DFT results

zinc-blende InP (F-43m), Cl on P's site, charge +2, atom: In with 3 P at 2.51 Å and 1 Cl at 2.87 Å, 2.9 Å from the defect by DFT-r2SCAN => QTAIM atomic charge of In in the ground state 0.86 e, Bader charge difference Δq of In (defective minus pristine crystal) 0.04 e
cubic In2O3, complex formed by a Hf dopant on an In site and interstitial O, charge -1, on the In site with 6 O at 2.13 to 2.23 Å, atom: In with 7 O at 2.14 to 2.59 Å, 2.1 Å from the defect by DFT-r2SCAN => QTAIM atomic charge of In in the ground state 1.96 e, Bader charge difference Δq of In (defective minus pristine crystal) 0.03 e
GaN (P63mc), In on Ga's site at the I2 stacking fault on (0001), charge 0 by DFT-r2SCAN => Bader charge of In at the site nearest the fault plane 1.56 e, nearest-neighbour distance of In at the site closest to the fault plane 2.105 Å, Bader charge of In far from the fault 1.58 e, distance between In and its closest neighboring atom, far from the fault 2.106 Å, relaxation volume far from the fault 7.5 Å³
GaSb (F-43m), substitutional In on the Ga sublattice at an anti-phase boundary on (110), in the q = 0 charge state by r2SCAN (VASP) => Bader charge of In at the site nearest the fault plane 0.4 e, d_min(In–Ga) at the site closest to the fault plane 2.567 Å, off-site shift Δr(In) at the site closest to the fault 0.02 Å, Bader charge of In far from the fault 0.5 e, smallest indium–antimony separation well away from the fault 2.790 Å, distance of the In atom from its ideal site in the bulk-like region far from the fault 0.00 Å
InGaZnO4 (P2/m), Sn dopant on an In site, Ga and Zn ordered in rows, charge +1, on the In site with 6 O at 2.17 to 2.23 Å, atom: In with 6 O at 2.15 to 2.21 Å, 3.3 Å from the defect by DFT-r2SCAN => QTAIM atomic charge of In in the ground state 1.94 e, Bader charge difference Δq of In (defective minus pristine crystal) 0.00 e
non-crystalline HfO2 carrying 6.7 OH per nm² of surface, In atom (bonded to 3 C, and to O of the surface) of intact adsorbed InMe3, 0.84 nm⁻² coverage by r2SCAN on r2SCAN+rVV10 geometries (remark: one small patch, and a learned potential made the glass) => Q_Bader of In (ground state) 1.26 e, Bader charge on core-ionised In, counting the hole's positive charge 1.62 e, Bader electrons gained by the adsorbate upon core-hole creation (overestimates the charge transfer) 0.14
an extra In atom in amorphous SiO2 of ordinary density, built by bond switching, charge +3, mean over cells' lowest sites by DFT-r2SCAN (remark: the glass is a bond-switching model) => Bader charge on the In atom 2.07 e, total magnetic moment 0 Bohr magnetons
Al3Sc (Pm-3m), In migration by the vacancy mechanism, on Al's site, paired with a vacancy of Al by DFT-r2SCAN => Bader charge on In in the most stable configuration -0.95 e, local magnetic moment on In in the most stable configuration 0.0 Bohr magnetons, defect-induced volume change upon relaxation, lowest-energy state 5.7 Å³, d_min(In-Al) in the lowest-energy configuration 2.87 Å, d_min(In-Sc) in the lowest-energy configuration 2.90 Å
AlSb (F-43m), In substituting for Al at an intrinsic stacking fault (ISF) on (111), in the q = 0 charge state by r2SCAN (VASP) => Bader charge of In at the site nearest the fault plane 0.5 e, d_min(In–Sb) at the site closest to the fault plane 2.807 Å, off-site shift Δr(In) at the site closest to the fault 0.01 Å, Bader charge of In far from the fault 0.5 e, smallest indium–antimony separation well away from the fault 2.801 Å, distance of the In atom from its ideal site in the bulk-like region far from the fault 0.00 Å
SiC (P6_3mc), one In atom replacing one Si atom at the (5,3)-type triple Shockley SF on (0001), 4H polytype, Zhdanov symbol read towards the Si-terminated face, charge state q = -1 by r2SCAN (VASP) => Bader charge of In at the site nearest the fault plane 1.2 e, d_min(In–C) at the site closest to the fault plane 2.120 Å, off-site shift Δr(In) at the site closest to the fault 0.00 Å, Bader charge of In far from the fault 1.2 e, smallest indium–carbon separation well away from the fault 2.122 Å, distance of the In atom from its ideal site in the bulk-like region far from the fault 0.01 Å
In interstitial in a-Ta2N, largest interstitial voids as initial sites, relaxed, arithmetic mean over sites by DFT-r2SCAN (remark: a learned potential made the glass) => electrons lost by In at the lowest-barrier hop's transition state (Bader analysis) -0.47 e, volume enclosed by the zero-flux surfaces around In at the lowest-barrier hop's saddle point 20.7 Å³, magnetic moment of In at the saddle point of the lowest-barrier hop 0.0 Bohr magnetons, shortest interatomic distance to In at the saddle point of the minimum-barrier jump 2.62 Å
one In atom on free-standing graphene with a 555-777 divacancy, at its adsorption site by r2SCAN+rVV10 => Bader charge on the In atom 0.65 e, μ_In (Hirshfeld) 0.00 Bohr magnetons, total magnetic moment 0 Bohr magnetons, shortest In–C distance d_min 2.57 Å
In adatom on a free-standing 1T-HfS2 monolayer with a nearest-neighbour S divacancy across the layer, one vacancy in the top and one in the bottom face, at its adsorption site by r2SCAN+rVV10 => Bader charge on the In atom 0.34 e, shortest In–Hf distance d_min 3.37 Å
one In atom on a perfect, vacancy-free 1T-ZrS2 ML sheet (freestanding), at its adsorption site by r2SCAN+rVV10 => Bader charge on the In atom 0.75 e, shortest In–S distance d_min 2.85 Å
one In atom on free-standing monolayer 1H-MoS2 with one S vacancy in the top face, under 4% biaxial tensile strain, landing site when arriving from above by r2SCAN+rVV10 => Bader charge on the In atom 0.49 e, μ_In (Hirshfeld) 0.70 Bohr magnetons, total magnetic moment 3 Bohr magnetons, shortest In–Mo distance d_min 3.02 Å
interstitial In in amorphous SiBCN containing 8% H, total charge +1, sample mean over the set of cells by DFT-r2SCAN (remark: the glass is a bond-switching model; the guest binds to a flaw of the glass in some cells) => Bader charge of In at the start of migration 0.74 e, net spin moment at the start of migration 0 Bohr magnetons, distance from In to its nearest atom at the start of migration 2.42 Å, strain energy of the amorphous host at the initial state of the hop -0.15 eV